Calculated properties

Formula; Symmetry; experiment; Theory; Result
SrBaZr2O6; P4/mmm; -; DFT-PBE; "crystal density 5.664 g/cc; lattice constant a 4.194 Å"
Eu2AgCuAs2; P-6m2; -; DFT-PBEsol; "crystal density 8.160 g/cc; mean nearest-neighbor separation 2.714 Å; lattice constant a 4.322 Å; unit-cell edge length c 7.865 Å; average of the 3 shortest interatomic distances from the As site 2.495 Å"
tungsten rhenium sulfide WReS4; P-6m2; -; PBE+D3(BJ); "crystal density 8.029 g/cc; mean nearest-neighbor separation 2.402 Å; lattice constant a 3.150 Å; unit-cell edge length c 11.99 Å; average of the 6 shortest interatomic distances from the W site 2.408 Å"
yttrium fluoride YF3; Pm-3m; YF3 (orthorhombic YF3 type, Pnma): density 5.069 g/cm³ (X-ray density, X-ray diffraction); DFT-PBEsol; "crystal density 2.982 g/cc; mean nearest-neighbor separation 2.166 Å; lattice constant a 4.331 Å; average of the 6 shortest interatomic distances from the Y site 2.166 Å"
Re2SeTe3; P3m1; -; rev-vdW-DF2; "crystal density 9.448 g/cc; mean nearest-neighbor separation 2.648 Å; lattice constant a 3.585 Å; unit-cell edge length c 13.18 Å; average of the 6 shortest interatomic distances from the Re site 2.662 Å"
AgScOSe; Pmm2; -; PBE+D3(BJ); "crystal density 3.966 g/cc; mean nearest-neighbor separation 2.227 Å; lattice constant a 3.177 Å; length of lattice vector b 4.913 Å; unit-cell edge length c 6.646 Å; average of the 2 shortest interatomic distances from the Sc site 1.895 Å"
rutile ZnF2; P42/mnm; density 4.84 g/cm³ (tetragonal), a = 4.703, c = 3.134 Å (rutile); DFT-PBE; "crystal density 4.699 g/cc; lattice constant a 4.794 Å; unit-cell edge length c 3.179 Å; average of the 6 shortest interatomic distances from the Zn site 2.068 Å"
Hg3S2Se; Cm; -; DFT-PBEsol; "crystal density 7.787 g/cc; mean nearest-neighbor separation 2.559 Å; lattice constant a 7.296 Å; length of lattice vector b 12.64 Å; unit-cell edge length c 7.307 Å; ∠(a, c) of the conventional cell 109.5 °"